Simulation summary

Compound & Symmetry & Case & Theory & Remark & Result \\
\hline
appearance of Cl⁺ from gaseous FeCl$_2$ under electron impact (co-products: FeCl + 2 e⁻) & - & - & B2GP-PLYP-D3(BJ)//ωB97X-D3(BJ) & not checked against measurements; a ground state's spin is unsure & thermochemical threshold at 0 K 17.50 eV \\
acid hydrolysis of the Ga–P bond in the GaP cluster model Ga(OH)$_2$(H$_2$O)-PH$_2$ by aqueous H$_3$O⁺ & - & 1 further explicit water, etchant at 1 mol/L, hydrolysis & DLPNO-CCSD(T)/CBS//B3LYP-D4 plus ωB97M-V/SMD solvation & this method missed its lab check; the change with temperature is unreliable; the metal has fewer neighbors than in many solids, so may react far more easily than its film; the metal may hold too few waters; with so few waters the separated reactants lie too high, so the etchant seems too reactive; ωB97M-V's barriers on metals are below measured ones & log10 of the pseudo-first-order Eyring rate constant per bond in s⁻¹ at 80 °C and 1 mol/L etchant 3.7; log10 of the pseudo-first-order Eyring rate constant per bond in s⁻¹ at 160 °C and 1 mol/L etchant 5.5 \\
gaseous TaMe & - & name: methyltantalum & B2GP-PLYP-D3(BJ)//ωB97X-D3(BJ) & not checked against measurements & vertical ionisation energy (VIE) 6.89 eV; adiabatic ionization energy (AIE) 6.88 eV; vertical first electron affinity 0.36 eV; adiabatic electron affinity (EA_a) 0.44 eV; VDE (anion) 0.51 eV \\
gas-phase dissociation ZnEt(NH2)⁺ → Zn(NH2)⁺ + C2H5 & - & - & ωB97M-V//ωB97X-D3(BJ) & not checked against measurements & D(0 K) 2.35 eV \\
CH$_3$N(C)CH$_2$CH$_2$N(CH$_2$)CH$_3$ on the mixed aluminum/cobalt-terminated CoAl (110) surface & - & - & optB88-vdW//rev-vdW-DF2 & the same calculation in rev-vdW-DF2 missed its lab check & ΔE$_f$ (vs. CH$_4$(g), NH$_3$(g), H$_2$(g)) 4.89 eV \\
HfO$_2$($\bar{1}$11) in the monoclinic phase, hydroxylated, with 2.3 atop and 2.3 bridge-site OH per nm² and 3.1 OH per nm² exchanged for Cl & - & simulation cell with a 1.31 nm² cross-section parallel to the surface & r2SCAN+rVV10 & - & total number of ruptured back bonds in the cell 0.0 \\
gas-phase dissociative ionization e⁻ + BMeBr2 → BBr2 + CH3⁺ + 2 e⁻ & - & - & B2GP-PLYP-D3(BJ)//ωB97X-D3(BJ) & not checked against measurements & thermochemical threshold at 0 K 14.16 eV \\
bixbyite indium sesquioxide & - & Mg replacing In neighboring an O-site vacancy, charge +2, spin 1/2, on the In site with 6 O at a mean 2.19 Å, about C1 symmetry, nucleus: In with 6 O at 2.11 to 2.27 Å, 2.27 Å from the atom with the most spin & DD-PBE0 on HSE06 geometries & - & NQCC of ¹¹⁵In 169 MHz; Voronoi spin population of the atom -0.005 electrons \\
InGaZnO4 & P2/m & P on O's site, with its cations ordered, on the O site with 3 In + 1 Zn neighbours at a mean 2.12 Å, net spin 0 μB at charge +7 and 1 μB at charge +6, in a metastable form at charge +6 & HISS & it has rearranged away from the named sites; one charge is never the lowest (negative U); an unsure charge correction; such barriers missed their lab check, and real ones can be far lower & classical h⁺ capture barrier (CCD curve crossing, q$_{initial}$ = +6) 0.19 eV \\
gas-phase dissociation c-C4H7F → C4H7 (SMILES [CH]1CCC1) + F & - & parent molecule: fluorocyclobutane & r2SCAN-D4//ωB97X-D3(BJ) & not checked against measurements & ΔE$_{diss}$(0 K) 4.78 eV \\
ZrO$_2$ in space group Pca2₁ (No. 29) & - & (001) film, -3% biaxial strain, lowest-barrier unconstrained switching path found, 32 f.u. & r2SCAN+rVV10 & - & cell volume per cation at the saddle point 32.58 Å³; calculated VBM–CBM gap (at the transition state) 4.25 eV \\
aqueous cleavage of the Si-Si bond of SiH2(OH)-SiH2CH3 (a cluster model of carbon-doped silicon) by HF & - & 3 extra explicit H2O, [etchant] = 1 M, associative pathway & ωB97M-V/SMD//B3LYP-D4 & this method missed its lab check & free energy of the pre-reaction complex with respect to the isolated reactants at 25 °C 21.5 kJ/mol; Gibbs free energy change for forming the intermediate adduct from the separated reactants at 25 °C 61.0 kJ/mol; G$_{TS2}$ − ΣG(isolated reactants) at 25 °C (cleavage of the Si–Si bond and transfer of H) 103.1 kJ/mol; product-complex free energy at 25 °C, referenced to the free reactants -106.1 kJ/mol \\
wurtzite AlN with Mg on 8.33% of the cation sites and Zr on 8.33% of the cation sites & - & stress-free, one quasi-random Al40Mg4Zr4N48 cell & PBEsol & - & longitudinal bulk acoustic wave velocity along the c axis, open circuit 9.51 km/s \\
bare molybdenum(110) & - & reaction [C6H17N2Si]* + Ru(tmm)(CO)3 → [C6H17N2Si]Ru(tmm)(CO)2* + CO (Ru(tmm)(CO)3 = tricarbonyl(trimethylenemethane)ruthenium) at a full inhibitor layer of bis(dimethylamino)dimethylsilane (bound by SiMe2(NMe2)2 → SiC6H17N2* + ½ H2; 2.0 per nm²), 1.54 nm² supercell, gas pressure 10 Pa & transition-state theory on optB88-vdW//r2SCAN+rVV10 & not checked against measurements; an upper limit; from a constrained structure, not a true saddle; the true top may be higher; with estimated vibrations & decadic logarithm of the rate coefficient in s⁻¹ for reaction out of the adsorbed state at 250 °C -5.3 \\
Al–acac bond cleavage (Al(acac)* → Al* + acac*) on the Ru(0001) facet & - & acac: acetylacetonate & harmonic transition-state theory on rev-vdW-DF2 & this method missed its lab check on barriers; DFT didn't follow the whole path & log10 of the forward rate constant in s⁻¹ at 200 °C 0.4; log10 of the forward rate constant in s⁻¹ at 300 °C 2.7; log10 of the forward rate constant in s⁻¹ at 400 °C 4.2; log₁₀(k_−1/s⁻¹), reverse step, per site with θ = 1 for each reacting adsorbate, T = 300 °C 10.0 \\
gas-phase reaction Ga(NEtMe) → Ga(NHMe) + C2H4 & - & - & PBE0-D3(BJ) & not checked against measurements & ΔH_298K for the reaction 96.8 kJ/mol; ΔS of reaction at T = 298 K and p = 1 bar 164 J/(mol K) \\
wurtzite AlN with Ga on 83.3% of the cation sites & - & stress-free, one quasi-random Ga40Al8N48 cell, uniform polarization reversal through the layered hexagonal structure & LDA & the same calculation in r2SCAN+rVV10 missed its lab check; real films switch at far lower fields & homogeneous-switching coercive field from the path's steepest slope, forward 42.2 MV/cm; intrinsic coercive field for backward switching, from the steepest slope of the energy path 42.1 MV/cm \\
CH$_3$OH* on Rh(111) at an acac precoverage of 1.9 nm⁻² & - & 1.57 nm² cell, acac: acetylacetonate & r2SCAN+rVV10//rev-vdW-DF2 & the same calculation in rev-vdW-DF2 missed its lab check on clean surfaces; the slab's lower magnetic state isn't used & E$_{ad}$ (negative = bound) -1.14 eV \\
alpha-Al2O3 & R-3c & Pd on Al's site, charge +1, no free-carrier scattering, 1e20 defects/cm³, averaged over directions & HSE06 (partly with r2SCAN force constants) + T-matrix and Boltzmann transport & the same calculation in r2SCAN missed its lab check on dopants that give free carriers; the defect's scattering is probably a little low & lattice thermal conductivity reduction at 300 K 20 %; excess thermal resistivity at 300 K 6.7 m K/kW \\
the gas-phase dissociative electron attachment e⁻ + CF3 → CF2 + F⁻ & - & - & r2SCAN-D4//ωB97X-D3(BJ) & not checked against measurements & thermochemical threshold at 0 K 0.69 eV \\
wurtzite CdS & P63mc & interstitial Mo & r2SCAN+rVV10 with HSE06 band edges & a lower state may be missing; an unsure finite-size correction & zero-phonon line (ZPL) for hole capture at q = +2 1.27 eV; Franck–Condon shift for hole capture at charge +2 0.96 eV; avg. phonon energy (h⁺ capture at q = +2) 24 meV; HR factor S, lower limit (h⁺ capture, charge state +2) 40.4; crossing-point barrier for nonradiative multiphonon hole capture by the center in charge state +2 0.02 eV \\
CH$_4$ adsorption on GaN(0001) covered by OH on 0.75 and H$_2$O on 0.25 of the top Ga atoms & - & non-dissociative adsorption, θ = 0.95 nm⁻² & rev-vdW-DF2//r2SCAN+rVV10 & not checked against measurements; the slab has an unscreened polarization field; the surface is metastable, as it has a lower form & energy of adsorption, negative when adsorption is favorable -0.13 eV \\
palladium at the coincidence-lattice interface of copper (111) with the tantalum-terminated (0001) face of WC-type TaN & - & area per solute 0.66 nm², supercell with 4:3 surface cells, rotation angle 30°, in-plane strains in TaN of -0.6% and -0.6% & PBEsol & the same calculation in r2SCAN missed its lab check; an idealized interface, with no sites tried inside the TaN; the conductor would break within itself first & Rice-Wang embrittlement energy per solute atom, signed negative for embrittlers and positive for cohesion enhancers, solute ending up on the TaN fracture surface -0.39 eV \\
the gas-phase dissociation SiF2(SMe)⁺ → SiF(SMe)⁺ + F & - & - & ωB97M-V//ωB97X-D3(BJ) & not checked against measurements & D(0 K) 6.08 eV \\
amorphous multicomponent oxide with In, Ga and Zn cations in a mole ratio of 1:2:1 & - & O atom (neighbours Zn at 1.93 Å (which has 4 O), Zn at 1.94 Å (4 O), Zn at 2.01 Å (4 O), Ga at 2.02 Å (5 O)), pristine, quenched model 4, 1 eV broadening, energies calibrated against the measured ZnO peak & r2SCAN with a full core hole & not checked against measurements; a learned potential made the glass & peak absorption cross section at the oxygen K edge (1st peak out of 3) 1.14 Mb; σ$_{abs}$ at O K-edge peak 2 of 3 0.98 Mb; oxygen K-edge X-ray absorption cross section at peak 3 of 3 0.56 Mb \\
the reaction NbCl* + H* → Nb* + HCl* on Si-terminated NbSi2(10-12) & - & - & r2SCAN+rVV10//rev-vdW-DF2 & the same calculation in rev-vdW-DF2 missed its lab check & energy barrier measured from the isolated adsorbed reactants 3.02 eV \\
the aqueous cleavage of the Si-F bond of SiF3-F by NH3 & - & 3 further explicit waters, etchant at 1 mol/L, associative path & ωB97M-V/SMD//B3LYP-D4 & this method missed its lab check & maximum Gibbs energy rise from the reactants or any minimum to a later transition state at 25 °C 75.8 kJ/mol; log10 of the pseudo-first-order Eyring rate constant per bond in s⁻¹ at 25 °C and 1 mol/L etchant -0.5 \\
α-quartz SiO2 & P3221 & interstitial H next to interstitial H, net spin 1 μB at charge -1 and 0 μB at charge -2 & DD-r2SCAN & one charge is never the lowest (negative U); the pair isn't bound at some charges & configuration coordinate displacement ΔQ for the -1/-2 transition 4.93 amu^½ Å; max. atomic displacement, -1/-2 0.89 Å \\
Ga in place of one Al atom 4.0 Å below the Al-terminated Al3Ti(110) surface & - & - & RPBE on rescaled rev-vdW-DF2 geometries & the same calculation in rev-vdW-DF2 missed its lab check on pure metals & energy change on replacing one aluminum atom with gallium drawn from gaseous GaH$_3$ less 3/2 H$_2$, the removed atom going to solid aluminum -1.19 eV \\
interstitial H in amorphous In-Ga-Zn oxide (In:Ga:Zn = 5:1:6) & - & 162-atom sample no. 1 & r2SCAN & a learned potential made the glass; not checked against measurements; the RPA puts such levels lower in energy & (+1/-1) CTL below the CBM (minimum-energy site for each charge, hydridic H only at -1) -1.26 eV \\
amorphous multicomponent oxide with In, Ga and Zn cations in a mole ratio of 1:1:4 & - & O atom (bonded to 1 In and 3 Zn; 4.00 Å from the defect) at an O vacancy holding two H (charge +2; as one H on metal and a hydroxyl; the missing O was bonded to 2 Ga and 1 Zn; nearest metals Ga at 1.8 Å, Zn at 1.9 Å, Ga at 2.0 Å, Ga at 3.2 Å and Ga at 3.4 Å) & HSE06 on r2SCAN geometries & such values missed their lab check; a learned potential made the glass & oxygen-17 quadrupolar coupling C_Q 1.93 MHz \\
Pca2_1 ZrO$_2$:Nb with 12.5% Nb and 3.12% charge-compensating vacancies, both on the cation sublattice & - & zero stress, single Zr$_{27}$Nb$_4$O$_{64}$ SQS cell, homogeneous polarization switching with polar and spacer layers interchanged & r2SCAN & not checked against measurements & polarization reversal barrier 36.7 meV per formula unit; energy of the switched state relative to the initial state, with the dopant sites unchanged 11.5 meV per formula unit; ½ΔP on switching, c-axis component 52.5 μC/cm² \\